With r²SCAN+rVV10, we obtain for melt-quenched amorphous Se-As-Sb (25 at.% As and 14 at.% Sb, balance Se) (remark: a learned potential made the glass) a relative permittivity ε_r (static) of 14.6. With r²SCAN, we obtain for melt-quenched amorphous Ge-Se-S (40 at.% Se and 14 at.% S, balance Ge) (remark: a learned potential made the glass) a DC dielectric constant of 17.610. Calculations on amorphous Al59Li34Si7 oxide with r²SCAN (remark: a learned potential made the glass) yield a DC dielectric constant of 7.587. With r²SCAN, we obtain for melt-quenched amorphous Al24Zr8.9Sr7.1Y4.5O31.1N24.4 (remark: a learned potential made the glass) a DC dielectric constant of 14.321. With r²SCAN, we obtain for melt-quenched amorphous Hf-Y-O (cation ratio Hf:Y = 87:13) (remark: a learned potential made the glass) a DC dielectric constant of 19.833. With r²SCAN, we obtain for amorphous As18Ge15Se67 (remark: a learned potential made the glass) a DC dielectric constant of 8.762. With r²SCAN, we obtain for melt-quenched amorphous indium zinc tungsten oxide (In0.69Zn0.21W0.1O1.545) (remark: a learned potential made the glass) a DC dielectric constant of 17.133. Calculations on amorphous Hf41La37Sc22 oxide with r²SCAN (remark: a learned potential made the glass) yield a DC dielectric constant of 22.077. With r²SCAN, we obtain for amorphous Si30Ta26Hf25Ti19 oxide (remark: a learned potential made the glass) a DC dielectric constant of 13.274. Calculations on melt-quenched amorphous Ta-Te-O (cation ratio Ta:Te = 10:90) with r²SCAN (remark: a learned potential made the glass) yield a DC dielectric constant of 25.989. Calculations on melt-quenched amorphous titanium tantalum germanium oxide (Ti0.42Ta0.3Ge0.28O2.15) with r²SCAN (remark: a learned potential made the glass) yield a DC dielectric constant of 17.794. Calculations on melt-quenched amorphous tantalum titanium oxide (Ta0.63Ti0.37O2.315) with r²SCAN (remark: a learned potential made the glass) yield a DC dielectric constant of 21.751. Calculations on amorphous Hf64Al36 oxynitride with 12% N with r²SCAN (remark: a learned potential made the glass) yield a DC dielectric constant of 16.048. Calculations on melt-quenched amorphous Hf33.1Sr6.8O34.3N25.8 with r²SCAN (remark: a learned potential made the glass) yield a DC dielectric constant of 20.139. Calculations on melt-quenched amorphous Si-B-O (cation ratio Si:B = 94:6) with r²SCAN (remark: a learned potential made the glass) yield a DC dielectric constant of 3.731. Calculations on amorphous Si91H9 at 2.272 g/cm³ with r²SCAN (remark: a learned potential made the glass) yield a DC dielectric constant of 15.844.